DFT results

formula; symmetry; case; functional; remark; result
gas-phase ion-pair formation e⁻ + Mg(NH2)(NEtMe) → Mg(NEtMe)⁺ (rearranged) + NH2⁻ + e⁻; -; -; r2SCAN-D4//ωB97X-D3(BJ); not checked against measurements; thermochemical threshold E_th(0 K) 9.50 eV
the reaction HCl* → Cl* + H* on Al/Sc-terminated Al3Sc(111) precovered with 8.6 Cl per nm²; -; 1.16 nm² cell; harmonic transition-state theory on r2SCAN+rVV10//rev-vdW-DF2; the same calculation in rev-vdW-DF2 missed its lab check on clean surfaces' barriers; "log10 of the rate constant of the forward reaction in s⁻¹ at 200 °C 9.3; log10 of the rate constant of the forward reaction in s⁻¹ at 300 °C 9.7; log10 of the rate constant of the forward reaction in s⁻¹ at 400 °C 9.9; log10 k_b (s⁻¹ per site, unit coverages) at 300 °C -2.4; log10 of the reactive uptake coefficient at 300 °C, excluding site blocking by the layer -2.6"
monoclinic hafnium(IV) oxide; -; Zr_Hf center, lowest-energy structure taken separately for each charge; DD-r2SCAN; not checked against measurements; "minimum principal component of the elastic dipole tensor for q = 0 (positive = expansive) 0.6 eV; second-largest principal component of the elastic dipole tensor for charge state 0 (positive if the defect expands the lattice) 0.9 eV; maximum eigenvalue of the elastic dipole tensor P_ij for q = 0 (positive = expansive) 1.1 eV"
amorphous multicomponent oxide with In, Ga and Zn cations in a mole ratio of 1:2:1; -; "O atom (bonded to 2 Ga and 1 Zn; 3.64 Å from the defect) at interstitial H (charge -1; as H on metal; nearest metals Zn at 1.7 Å, Ga at 1.9 Å, Ga at 2.5 Å, Ga at 2.8 Å and Zn at 3.1 Å)"; LAK on r2SCAN geometries; "such values missed their lab check; a learned potential made the glass; usually not the lowest form at this charge; includes a lasting rearrangement of the glass"; C_Q (e²qQ/h) of ¹⁷O 5.27 MHz
gas-phase reaction Pb(OEt)2 → Pb(OEt) + OEt; -; -; a collision-limit estimate on ωB97M-V//PBE0-D3(BJ); not checked against measurements; "log10 of the upper limit to the high-pressure-limit rate constant (s⁻¹) at 200 °C -9.6; log10 of the upper limit to the high-pressure-limit rate constant (s⁻¹) at 300 °C -4.4; log10 of the upper limit to the high-pressure-limit rate constant (s⁻¹) at 400 °C -0.8"
amorphous multicomponent oxide with In, Ga and Zn cations in a mole ratio of 1:1:2; -; Ga atom (bonded to 4 O at 1.82 to 1.91 Å), pristine, quenched model 4; HSE06 on r2SCAN geometries; "such values missed their lab check; a learned potential made the glass"; C_Q(⁷¹Ga) 19.9 MHz
gallium monophosphide (GaP); F4̄3m; slip by 1/6[112̄] on the (111) plane, glide-set plane, p-type with a carrier density of 10×10²⁰ cm^-3; LDA on r2SCAN geometries; not checked against measurements; "unstable stacking-fault energy, relaxed only along the normal 1224 mJ/m²; GSFE at full slip (normal relaxation only) 38.6 mJ/m²"
reaction Ir(MeCp)(cod)* → Ir(cyclo[CCH2CH2CHCHCH2CH2CH])(MeCp)* + H* on Ir(111) precovered with 0.6 (MeCp) per nm²; -; 1.61 nm² cell, cod: 1,5-cyclooctadiene; r2SCAN+rVV10//rev-vdW-DF2; "the same calculation in rev-vdW-DF2 missed its lab check on clean surfaces' barriers; any barrier to entering the layer is left out"; transition-state energy referenced to the vapor-phase reactant -1.12 eV
gas-phase reaction Al(CH3CH(CH2)CH3)2(Me-amd) → Al(CH3CH(CH2)CH3)(Me-amd)(CH3) + CH3CHCH2; -; Me-amd: N,N'-dimethylacetamidinate; ωB97M(2)//PBE0-D3(BJ); the same calculation in ωB97M-V missed its lab check; reaction enthalpy Δ_rH at T = 298 K 81.8 kJ/mol
InGaZnO₄ (amorphous, low density, 5.24 g/cm³); -; "Ga atom (bonded to 4 O; 3.21 Å from the defect) at an O vacancy holding one H (charge -1; as H on metal; the missing O was bonded to 1 Ga and 2 Zn; nearest metals Zn at 1.6 Å, Ga at 1.7 Å, Zn at 2.1 Å, Zn at 2.8 Å and Zn at 3.7 Å)"; r²SCAN; "such values missed their lab check; a learned potential made the glass; it may ionize in a larger cell; metals trap two of the electrons, and in HSE06 such forms are almost never as stable as charge +1"; "C_Q(⁷¹Ga) -10.9 MHz; asymmetry η_Q of the quadrupole coupling tensor 0.65"
post-abstraction complex for TiI₄ + CH₃ → TiI₃ + CH₃I (gas phase); -; doublet spin state; ωB97X-D3(BJ); -; "entropy change from the isolated reactants at 298 K and 1 bar -111.9 J/(mol K); Hirshfeld group charge Q of the atoms originating from the first reactant -0.11 e; excess of spin-up over spin-down electrons on the first reactant's atoms 0.99"
one F atom replacing one O atom in a-In₂O₃; -; on a fourfold-coordinated O site with In neighbors at 2.09, 2.14, 2.21 and 2.27 Å in the defect-free host; HSE; "a learned potential made the glass; not checked against measurements; one site in one model"; "reaction energy for filling the oxygen vacancy with ½F₂ (charge state 0 → +1, Fermi level at the CBM, negative if favorable) -4.77 eV; reaction energy for filling the oxygen vacancy with ½F₂ (charge state +2 → +1, Fermi level at the CBM, negative if favorable) -4.17 eV"